Computed values

- antipolar orthorhombic (Pbca) Hf0.5Zr0.5O2 with Al on 6.25% of the cation sites, Ce on 3.12% of the cation sites and compensating vacancies on 1.56% of the O sites, stress-free, one quasi-random Zr15Hf14Al2CeO63 cell: DFT-LDA (remark: not checked against measurements) energy difference from the polar Pca2_1 phase, E − E(Pca2_1) -9.3 meV per formula unit
- Ir (No. 225), Al dissolved: optB86b-vdW on r2SCAN geometries (remark: the same calculation in r2SCAN missed its lab check on differences between solutes) equilibrium activation enthalpy of vacancy-assisted diffusion, with its most stable site as the zero of energy 4.11 eV
- non-crystalline In–Ga–Zn oxide with [In]:[Ga]:[Zn] = 3:1:2, Zn atom (bonded to 5 O; 3.30 Å from the defect) at interstitial H (charge -1; as H on metal; nearest metals Ga at 1.6 Å, In at 2.2 Å, Zn at 3.2 Å, Zn at 3.3 Å and Zn at 3.3 Å): r2SCAN meta-GGA (remark: such values missed their lab check; a learned potential made the glass; usually not the lowest form at this charge; the sign means little, as η is near 1) C_Q(⁶⁷Zn) -10.1 MHz, electric field gradient asymmetry parameter 0.98
- cyclo[C(CHC)CCCHCHCH]* → cyclo[C(CC)CCCHCHCH]* + H* on Mo(321): r2SCAN+rVV10//rev-vdW-DF2 (remark: not checked against measurements) energy change of the surface reaction, each species adsorbed on its own -0.28 eV
- *N₂H₄ + *Cl → *NH₂NH + *HCl on Ru(0001): optB88-vdW//rev-vdW-DF2 (remark: not checked against measurements) energy change of the surface reaction, each species adsorbed on its own 1.24 eV
- Co(acac)2* → Co(CH₃C(O)CHC(CH₂)O)(acac)* + H* on Co(0001), acac: acetylacetonate: RPBE//rev-vdW-DF2 (remark: this method puts whole depositions too far uphill) energy change of the surface reaction, each species adsorbed on its own -0.11 eV
- non-crystalline In–Ga–Zn oxide with [In]:[Ga]:[Zn] = 4:2:3, O atom (bonded to 2 In and 1 Zn; 3.19 Å from the defect) at an O vacancy holding one H (charge -1; as H on metal; the missing O was bonded to 1 In, 1 Ga and 2 Zn; nearest metals Ga at 1.7 Å, Zn at 2.1 Å, In at 2.5 Å, Zn at 2.9 Å and Zn at 3.5 Å): r2SCAN meta-GGA (remark: not checked against measurements; a learned potential made the glass; it may ionize in a larger cell; metals trap two of the electrons, and in HSE06 such forms are almost never as stable as charge +1; without the cell's charged background, about 0.2 eV higher per unit of positive charge; with the core hole its sign may differ) O 1s XPS binding energy shift (initial-state approximation) referenced to the mean of all O sites in the defect-free film -0.27 eV, initial-state O 1s core-level binding energy shift relative to the same atom in the defect-free structure 0.08 eV
- formation of the SnCl⁺/H⁻ ion pair in electron collisions with free SnHCl molecules: B2GP-PLYP-D3(BJ)//ωB97X-D3(BJ) (remark: not checked against measurements) Eth (thermochemical, 0 K) 9.04 eV
- aqueous-phase Ge–H bond breaking induced by OH⁻ in the Ge(SiH₃)₂(OH)–H cluster representing SiGe, 3 additional explicit water molecules, 1 M etchant, associative mechanism: r2SCAN-D4/SMD//B3LYP-D4 (remark: this method missed its lab check; no saddle was found, so a constrained structure stands in for it) Gibbs energy of the Ge–H cleavage transition state (TS2) at 25 °C measured from the reactants at infinite separation 93.9 kJ/mol
- reaction of H₂O with SiH₂(SiH₃)₂ in water to give SiH(OH)(SiH₃)₂ and H₂, un-ionized molecules at 1 M in pure water, without explicit solvation: r2SCAN-D4/SMD//B3LYP-D4 (remark: checked against only a few measurements) free energy of reaction ΔGr (T = 25 °C) -45.9 kJ/mol
- hydrogen interstitial (H_i) in amorphous In-Zn oxide with In:Zn = 1:2, 156-atom cell, configuration 7: r2SCAN + transition-state theory (remark: a learned potential made the glass; the activation energy is too high, to judge by measurements; a lower path may be missing) log₁₀(D / cm² s⁻¹) in charge state +1 at 100 °C -17.2, log₁₀(D / cm² s⁻¹) in charge state +1 at 200 °C -13.8, log₁₀(D / cm² s⁻¹) in charge state +1 at 300 °C -11.6, log₁₀(D / cm² s⁻¹) in charge state +1 at 400 °C -10.0
- TiCpCl2 adsorbed on Si-terminated C54-TiSi2(111): optB88-vdW//rev-vdW-DF2 (remark: the same calculation in rev-vdW-DF2 missed its lab check) energy of formation from Ti(s), CH₄(g), HCl(g) and H₂(g) 1.04 eV
- bare Cu(111), surface Cu atom (bonded to 9 Cu, and to Mo of the adsorbate; 0.1 Å above the adsorbate-free surface's top heavy atom) beside the adsorbed product of the step MoO2Cl* → MoO2* + Cl* (earlier: MoO2Cl2 dissociates at its bond to Cl), coverage 1.14 per nm²: PBEsol ΔSCF on r2SCAN+rVV10 geometries (remark: its lab check passed, but had no case like this; the product may have lower forms) Cu 2p3/2 core-level binding energy (CLBE, Fermi-level reference, aligned to one measured peak) 932.50 eV, binding energy offset of the copper 2p3/2 photoemission peak from the substrate's own peak -0.31 eV
- InGaZnO4 (P2/m), Ga on Zn's site next to N on O's site, Ga and Zn ordered in rows, charge +1, spin 1/2, on the O site with 2 Ga and 2 Zn at a mean 2.03 Å, about Cs symmetry, nucleus: Ga with 3 O at 1.86 to 1.91 Å and 1 N at 1.93 Å, part of the defect, 1.93 Å from the atom with the most spin: r2SCAN on HSE06 geometries ⁶⁹Ga quadrupole coupling constant 17.7 MHz, net spin within the atom's Voronoi cell -0.008 electrons
- a shorted capacitor of polar (Pca21) Hf0.5Zr0.5O2 (001) between W(110) electrodes, 8 cation planes thick, ordered alloy, bcc W strained to fit the film, abrupt single-domain model, polarization counted from cubic fluorite, with 1/2 O added for each outermost cation at its top interface, at the top electrode: LDA on r2SCAN+rVV10 geometries (remark: the same calculation in r2SCAN+rVV10 missed its lab check; includes any change in the interface's bonding) ΔφBn on switching P from pointing toward the electrode to pointing away from it 0.25 eV
- gaseous NiF(OH)⁺, quartet, cation of: fluoro(hydroxo)nickel: ωB97X-D3(BJ) zero point energy (ZPE) 0.353 eV
- solid Co(C12H20P)(acac) (C12H20P has SMILES CC(C)(C)c1ccc(C(C)(C)C)[p-]1), molecular crystal, space group P-1, 2 formula units per primitive cell: rev-vdW-DF2 minimum intermolecular Co–C distance 3.72 Å
- SrGa₂ (No. 191), at the r2SCAN equilibrium geometry: r2SCAN meta-GGA G/A (ballistic) across (0001) 0.222 ×10¹⁵ S/m², G/A (ballistic) across (101̄0) 0.397 ×10¹⁵ S/m², G/A (ballistic) across (112̄0) 0.394 ×10¹⁵ S/m², G/A (ballistic) across (101̄1) 0.347 ×10¹⁵ S/m²
- gas-phase dissociative electron attachment e⁻ + Ru(Me-amd)2 → Ru(Me-amd) + Me-amd⁻, Me-amd: N,N'-dimethylacetamidinato: B2GP-PLYP-D3(BJ)//ωB97X-D3(BJ) (remark: not checked against measurements; a ground state's spin is unsure) Eth (thermochemical, 0 K) 2.93 eV
- rutile TiO2, (111) film at -0.5% biaxial strain, space group C2/m: r2SCAN+rVV10 (remark: not checked against measurements) calculated band gap 2.21 eV
- the sublimation 1/2 Ga2(C7H13N2)2(Me)4(s) → GaC9H19N2(g) (C7H13N2 has SMILES CC(C)[N-]C1=NCCC1), molecular crystal, space group P21/c, 2 formula units per primitive cell, hypothetical packing copied from the Al analogue: PBE0-D4//rev-vdW-DF2 (remark: the same calculation in rev-vdW-DF2 missed its lab check on differences between like compounds) static energy of sublimation ΔE_sub, phonons and molecular vibrations excluded 117.4 kJ/mol, molar sublimation enthalpy Δ_subH_m(298 K) 110.6 kJ/mol
- BaAu₂Sb₂ (No. 11), r2SCAN-optimized geometry with lattice parameters b < a < c: LAK (remark: without dispersion, so weakly bound layers or chains may lie too far apart) resistivity-mean free path product ρλ in the constant-λ approximation (from the orientationally averaged conductivity) 23.5 ×10⁻¹⁶ Ω m²
- amorphous SiO₂ with 4.1 OH per 100 Å² of surface, HfCl4 adsorbed on a full inhibitor layer of acetic acid (bound by AcOH + OH* → C2H3O2* + H2O; 3.4 per nm²), less one molecule per cell,, 1.45 nm² of surface per supercell: ωB97M-V//r2SCAN+rVV10 (remark: not checked against measurements; one patch of a glass that a learned potential made; the slab has a lower form) molecular E_ads, negative for exothermic adsorption -1.35 eV
- non-crystalline In–Ga–Zn oxide with [In]:[Ga]:[Zn] = 10:1:1, O atom (bonded to 3 In and 1 Zn; 3.43 Å from the defect) at an O vacancy (charge +2; the missing O was bonded to 2 In and 1 Ga; nearest metals In at 2.0 Å, In at 2.2 Å, Ga at 2.3 Å, In at 3.6 Å and Zn at 3.8 Å): r2SCAN meta-GGA (remark: such values missed their lab check; a learned potential made the glass; includes a lasting rearrangement of the glass) C_Q(¹⁷O) 4.52 MHz, electric field gradient asymmetry parameter 0.35